dielectric-dependent r2SCAN hybrid on r2SCAN geometries gives Li_i at the 90° Si-core Shockley partial in the basal plane of silicon carbide (space group No. 186) (4H polytype, Burgers vector 1/3⟨1-100⟩, line along ⟨11-20⟩, glide plane (0001), core structure: glide set, with the single-period reconstruction, one defect per 12.3 Å of line) (remark: the same calculation in r2SCAN missed its lab check in Si; the clean core has a lower form, which was corrected for) an Eb to the dislocation (q = +1, Eb > 0 attractive) of 0.34 eV.